Calculated properties

At the v2-sregTM level, rhombohedral Ga$_3$AlPAs$_3$ [R3m] (P = 4 GPa) shows a calculated minimum direct band gap of 1.526 eV.

According to LAK, chalcopyrite CuAlSe$_2$ (+2.25% uniaxial deformation along [110], cell otherwise fixed) has a calculated minimum direct band gap of 1.746 eV. Experiment gives unstrained CuAlSe2 (chalcopyrite, I-42d) a band gap of 2.67 eV (298 K).

According to hybrid DFT (HSE06), monoclinic LaAuSO$_2$ [P2$_1$] ((001)-plane biaxial strain: -3.6%) has a calculated minimum direct band gap of 2.612 eV, a strain-induced change in total energy of 16.52 meV/atom and a mean in-plane normal stress in the tension-positive convention of -3.739 GPa.

At the evGW0@r2SCAN level, two-layer pseudowollastonite (CaSiO3) [C2/c] (+1% biaxial strain in the (001) plane) shows a calculated minimum direct band gap of 7.625 eV.

According to DD-r2SCANH, tetragonal Cs$_5$AuO$_2$Te [P4/mmm] has a calculated minimum direct band gap of 3.404 eV.

At the optB86b-vdW level, orthorhombic P$_2$S$_3$ [Pmn2$_1$] shows a calculated minimum direct band gap of 2.275 eV.

According to DFT (r2SCAN), monoclinic HgV$_2$O$_6$ [C2/m] has a calculated minimum direct band gap of 2.805 eV.

According to hybrid DFT (HSE06), ZnIn2O4 [Cmcm] has a calculated minimum direct band gap of 2.475 eV.

According to hybrid DFT (HSE06), monoclinic CdSbO$_2$F [P2$_1$/m] has a calculated minimum direct band gap of 3.278 eV.

According to hybrid DFT (HSE06), tetragonal KNaS [P4/nmm] has a calculated minimum direct band gap of 3.495 eV.

At the M06-SX level, orthorhombic BaZnO$_2$ [Cmcm] shows a calculated minimum direct band gap of 4.149 eV.

According to DFT-PBEsol, MgCdSe2 [Pmc21] has a calculated minimum direct band gap of 1.503 eV.

According to hybrid DFT (HSE06), orthorhombic MgSnPSb [I2$_1$2$_1$2$_1$] has a calculated minimum direct band gap of 1.060 eV.

At the hybrid DFT (HSE06) level, orthorhombic CaAg$_2$GeS$_4$ [I222] shows a calculated minimum direct band gap of 1.605 eV.

At the DFT (r2SCAN) level, rhombohedral LuCoH$_6$ [R$\bar{3}$m] ((0001)-plane biaxial strain: +2.25%) shows a calculated minimum direct band gap of 2.412 eV.

At the PBE0-1/3 level, C40 CrSi$_2$ [P6$_2$22] (uniaxial [0001] strain of -1.2%) shows a calculated minimum direct band gap of 2.960 eV. Experiment gives unstrained CrSi2 (P6222) a smallest direct gap of 0.67 eV (optical absorption).